Crystal	Symmetry	System	Theory	Remark	Result	lab value
Cd2Si2Sb3As	C2	-	HSE06 hybrid DFT	-	average volume per atom 28.5 Å³/atom	-
monoclinic NaTl3Cu4Te2O12	C2/m, No. 12	Ag_Cu, 1 of 8 replaced	GGA-PBEsol	not the ground state	maximum spin magnetic moment on a single atom 0.575 μ_B	-
orthorhombic SnGe11	C222, No. 21	Va_Ge^{×} (site 5 of 5), Sn-rich environment, 24 atoms per supercell	GGA-PBEsol	-	energy of formation 2.24 eV	-
monoclinic RbKAuSb	P21/m, No. 11	Va_Rb^{×}, simulation box of 32 atoms	r2SCAN meta-GGA	doubtful: the result may have an error that comes from the set-up or the analysis	maximum spin magnetic moment on a single atom 0.076 μ_B	-
Au3Cu3Ga	P63/m	(0001) surface, 11.2 Å film	r2SCAN meta-GGA	-	vacuum work function 5.03 eV	-
MnCo2Ge	Fm-3m	-	r²SCAN-L	-	mean density of states in a window of roughly ±0.4 eV centred on EF 0.341 states/eV per atom; spin polarization ratio near the Fermi energy 85.67 %; maximum spin magnetic moment on a single atom 3.101 μ_B	ordered moment = 3.6 μB (L21, for Mn)
monoclinic Zn6S2Se3Te	Cm, No. 8	P_Se (site 2 of 3), 1 of 9 replaced	PET-OMat-S (machine-learned potential)	-	substitution energy 1.30 eV	-
RaSnF6	R-3	(11-20) surface, 11.3 Å film	HSE06 hybrid DFT	-	calculated Eg^dir 7.458 eV	-
tetragonal TiV2Ir	P42/mmc, No. 131	neutral vanadium on the Ir site, 32-atom cell, μi = μi(pure element)	DFT-LDA	doubtful: it includes the strain energy of another functional's geometry	energy of formation 2.35 eV	-
In3GaAl2As6	Cm	-	DFT-LDA	doubtful: it includes the strain energy of another functional's geometry	ΔHf -0.30 eV per atom	-
rhombohedral CdIn4Sb4S(11-20) surface	R3m, No. 160	4.5-Å-thick slab	GGA-PBEsol	-	surface energy per unit area 0.33 J m⁻²	-
monoclinic Ag3Cd2BiO6	C2/m, No. 12	S_O (site 2 of 2), 1 of 18 replaced	r2SCAN meta-GGA	doubtful: the average over energy may be far from the value at the Fermi level itself, and can even change the other way	mean density of states in a window of roughly ±0.4 eV centred on EF 0.204 states/eV per atom	-
tetragonal Hf5Ru4Ni(110) surface	P4/mmm, No. 123	9.0-Å-thick slab	r²SCAN+rVV10	-	mean density of states in a window of roughly ±0.2 eV centred on EF 0.670 states/eV per atom	-
orthorhombic Ti2Ta2CoRu3Al8	Fmm2, No. 42	-	r2SCAN meta-GGA	-	ΔHf -0.35 eV per atom	-
tetragonal La3ZnIn2(110) surface	P4/mmm, No. 123	5.3-Å-thick slab	HSE06 hybrid DFT	-	vacuum work function 2.93 eV	-
Ga3Al2As2Sb3	I-4m2	(100) surface, 8.4 Å film	HSE06 hybrid DFT	doubtful: the cells may differ in a second way, such as a distortion that only some of them made, so their differences needn't come from the stated change	surface energy per unit area 0.59 J m⁻²	-
triclinic Nb2W2S5Se3	P1, No. 1	-	r²SCAN+rVV10	-	length of lattice vector a 3.301 Å; b-axis length 5.721 Å; length of lattice vector c 13.00 Å	-
triclinic NaAuPbSe2	P-1, No. 2	Se_i^{×}, simulation box of 30 atoms	SCAN+rVV10	-	calculated widest DOS gap near the Fermi level EF 1.170 eV; calculated energy separation between the highest filled and lowest empty states 1.170 eV	-
orthorhombic InAl2N3	Imm2, No. 44	-	TM	-	ΔHf -0.93 eV per atom	-
monoclinic Cs3RbCd2Pb2	Pm, No. 6	Va_Cs^{×} (site 3 of 3), 32-atom cell, μi = μi(pure element)	HSE06 hybrid DFT	doubtful: it includes the strain energy of another functional's geometry	energy of formation 0.99 eV	-
NbMoCr3C2	Cm	-	r2SCAN meta-GGA	-	polycrystalline transverse sound velocity 4.105 km s⁻¹; Debye characteristic temperature from elastic data 619.3 K	-
tetragonal Pt5AlSn	P4/mmm, No. 123	Va_Pt^{×} (11-fold site), 28-atom cell, μi = μi(pure element)	MACE-MPA-0 (machine-learned potential)	-	energy of formation 1.16 eV	-
A15 Mo3Sn	Pm-3n	-	HSEsol	-	mean density of states in a window of roughly ±0.4 eV centred on EF 0.463 states/eV per atom	-
AlB2-type ScB2	P6/mmm	(10-11) surface, 12.8 Å film	HSE06 hybrid DFT	-	vacuum work function 3.80 eV	ScB2 (P6/mmm): work function = 2.9 eV (298 K)
hexagonal Y2CS(11-20) surface	P63/mmc, No. 194	7.3-Å-thick slab	HSE06 hybrid DFT	-	mean NN distance 2.408 Å; extent of the slab's atomic coordinates along the surface normal 5.826 Å; shortest nearest-neighbor distance 2.268 Å	-
Y2ScAlN4	C2/m	Zr substituting for Y, 1 in 8	r²SCAN+SOC	-	substitution energy -0.48 eV	-
orthorhombic La3B2N4(100) surface	Immm, No. 71	7.2-Å-thick slab	N12	-	mean density of states in a window of roughly ±0.2 eV centred on EF 0.366 states/eV per atom	-
monoclinic Ga2Al2P3Sb	Pm, No. 6	Te_Sb, 1 of 4 replaced	GGA-PBEsol	-	substitution energy 0.30 eV	-
trigonal TaTi2Sn2Se10	P3m1, No. 156	Va_Sn^{×} (site 1 of 2), simulation box of 45 atoms	rVV10	-	mean density of states in a window of roughly ±0.4 eV centred on EF 0.590 states/eV per atom	-
monoclinic NaLiPb2S3	Cm, No. 8	-	GGA-PBEsol	doubtful	direction-averaged hole mass mh (harmonic mean) 1.524 m₀	-
monoclinic SrMgP2O7	C2, No. 5	-	r2SCAN meta-GGA	doubtful	direction-averaged hole mass mh (harmonic mean) 3.356 m₀	-
Mg3V2O8	Cmce	As substituting for Mg (site 1 of 2), 1 in 6	r2SCAN meta-GGA	doubtful: it includes the strain energy of another functional's geometry	substitution energy 6.33 eV	-